Cd<sub>6</sub>ZnSTe<sub>6</sub> (P1, triclinic) was studied in r2SCAN meta-GGA, where its lattice constant a equals 4.519 Å, its lattice constant b equals 7.831 Å and its lattice constant c equals 13.55 Å. Within DFT (PBEsol), the (010) surface of Pt4NiGa (Cmmm) (11.1 Å film) is found to have a surface energy of 1.94 J/m2. Within EAM (force field), MoWPt<sub>6</sub>Cu<sub>4</sub> (I4/mmm, tetragonal) is found to have a volume of 14.0 Å³/atom. Within HSE06+D3(BJ), Ti2Pt3S5Se5 (P3m1) (remark: doubtful: the average over energy may be far from the value at the Fermi level itself, and can even change the other way) is found to have a density of states within about 0.4 eV of the Fermi level of 0.137 states/eV per atom. The (010) face of Sr<sub>3</sub>Pd<sub>2</sub>Sn<sub>3</sub> (C2/m, monoclinic) (4.7-Å-thick slab) was studied in HSE12s (remark: doubtful), where its density of states within about 0.2 eV of the Fermi level equals 0.358 states/eV per atom. Within r2SCAN+SOC, a neutral H interstitial in CaPtPb2O6 (Cmmm) (30-atom cell, from the pure elements) (remark: doubtful: it includes the strain energy of another functional's geometry) is found to have a formation energy of -0.40 eV. The (100) face of Rh<sub>5</sub>Pt<sub>2</sub> (I4/mmm, tetragonal) (6.7-Å-thick slab) was studied in BLYP, where its work function equals 4.22 eV. Within DFT-LDA, the (010) face of Pb<sub>2</sub>FeBiO<sub>6</sub> (C2/m, monoclinic) (8.5-Å-thick slab) (remark: not the ground state) is found to have an ionization energy of 5.30 eV. The (100) face of CeCuOTe (P4/nmm, tetragonal) (4.0-Å-thick slab) was studied in DFT (PBEsol), where its spin polarisation near the Fermi level equals 99.45 % and its largest spin moment on one atom equals 0.839 μB. Within vdW-DF2, the (101) face of La<sub>2</sub>Pt<sub>2</sub>Au (P4/mbm, tetragonal) (12.1-Å-thick slab) (remark: doubtful: it includes the strain energy of another functional's geometry) is found to have a surface energy of 0.96 J/m2. The (110) face of CoPt<sub>2</sub>Ni (Pmm2, orthorhombic) (8.6-Å-thick slab) was studied in rev-vdW-DF2, where its work function equals 5.60 eV. The (001) face of CaMgS<sub>2</sub> (Cmcm, orthorhombic) (13.7-Å-thick slab) was studied in r2SCAN meta-GGA, where its surface energy equals 0.35 J/m2. Within r2SCAN meta-GGA, Sc<sub>2</sub>NiAs (Amm2, orthorhombic) is found to have a formation energy of -1.02 eV/atom. Within HSE06 hybrid DFT, B<sub>8</sub>C<sub>4</sub>SeS<sub>3</sub> (C2, monoclinic) is found to have a volume of 9.0 Å³/atom. LuWO4Cl (P-1) was studied in HSE06 hybrid DFT, where its theoretical widest gap near the Fermi level equals 4.685 eV and its theoretical gap between filled and empty levels equals 4.685 eV. VSi<sub>2</sub> (vanadium disilicide) (Fddd, orthorhombic) was studied in r2SCAN meta-GGA, where its theoretical band gap equals 0.00 eV. Experiment gives VSi2 (P6222) a band gap of 0 eV (a metal, no gap). Within BEEF-vdW, In substituting for Cd (next to 3 S and 1 Te) in Mg3Cd3STe5 (P3m1) (1 in 12) (remark: doubtful: the moment doesn't fit the electron count, so bands are partly filled on this k-mesh) is found to have a net spin moment of the cell of 0.556 μB and a largest spin moment on one atom of 0.126 μB. FeCo<sub>2</sub>Pt (I-4m2, tetragonal) was studied in PBEsol+DMFT, where its largest lasting moment of a d shell in the paramagnet equals 2.399 μB and its largest instantaneous moment of a d shell equals 2.704 μB. PbBi<sub>2</sub>TeSe<sub>3</sub> (P2/m, monoclinic) was studied in GFN1-xTB (tight binding), where its shear modulus (Hill average) equals 22.43 GPa, its Young's modulus (Hill average) equals 59.75 GPa, its highest zone-centre vibration of the computed cell equals 216.3 cm⁻¹, its energy of mixing from PbBi2Te4 and PbBi2Se4 in the R-3m structure equals -0.588 meV/atom, its Poisson's ratio (Hill average) equals 0.332 and its longitudinal speed of sound in a polycrystal equals 3.196 km/s. Neutral antisite gold on the bismuth sublattice (Au<sub>Bi</sub>) in AuNiBi (F-43m, cubic) (24-atom supercell, elemental reference states) was studied in LAK (remark: doubtful: it includes the strain energy of another functional's geometry), where its formation energy equals 0.06 eV. Carbon-site germanium (Ge<sub>C</sub>) (next to 3 Si and 1 Ti) in NbTi<sub>2</sub>Si<sub>2</sub>C<sub>5</sub> (P3m1, trigonal) (1 out of 15) was studied in r2SCAN+rVV10, where its substitution energy equals 1.60 eV. Within r2SCAN meta-GGA, Ta<sub>4</sub>Ir (I4/m, tetragonal) is found to have a density of states within about 0.4 eV of the Fermi level of 0.614 states/eV per atom. Within DFT (PBEsol), a neutral Ge vacancy in BaAuGe (P63/mmc) (24-atom cell, from the pure elements) (remark: doubtful) is found to have a formation energy of 1.14 eV. The (110) face of Ta<sub>2</sub>WMn (Fm-3m, cubic) (6.6-Å-thick slab) was studied in DFT-LDA (remark: doubtful), where its net magnetic moment equals 0.27 μB/atom. Within SCAN+rVV10, the (100) surface of ScIn4N5 (I4/m) (14.6 Å film) is found to have an electron affinity of 4.36 eV. Within DFT-LDA, the (110) face of BaMg<sub>3</sub> (Fm-3m, cubic) (22.0-Å-thick slab) is found to have a work function of 2.76 eV. Within HSE06 hybrid DFT, a neutral zinc vacancy defect (Vac<sub>Zn</sub>) (site 1 of 7) in CdZn<sub>7</sub>SeTe<sub>7</sub> (P1, triclinic) (32-atom supercell, elemental reference states) (remark: doubtful: it includes the strain energy of another functional's geometry) is found to have a formation energy of 3.22 eV. Within DFT (PBEsol), In<sub>2</sub>SbBi (I-42d, tetragonal) is found to have a volume of 35.9 Å³/atom. Nickel-site cobalt (Co<sub>Ni</sub>) in Ca<sub>4</sub>Ni (R-3m, rhombohedral) (1 out of 7) was studied in HSE06 hybrid DFT, where its substitution energy equals 1.68 eV. Within PBEsol+SOC, the (010) face of USi (uranium monosilicide) (Pnma, orthorhombic) (5.2-Å-thick slab) is found to have a surface energy of 1.55 J/m2. Within r2SCAN+SOC, silver-site zinc (Zn<sub>Ag</sub>) (site 3 of 4) in Pd<sub>3</sub>Ag<sub>7</sub> (P-1, triclinic) (1 out of 21) (remark: doubtful: it includes the strain energy of another functional's geometry) is found to have a substitution energy of -0.59 eV. monoclinic aluminum niobate was studied in DFT (PBEsol), where its formation energy equals -2.95 eV/atom.